Simulation summary

formula  symmetry  functional  bulk modulus [GPa]
Na2Zn2Se3  C2/c  r²SCAN  37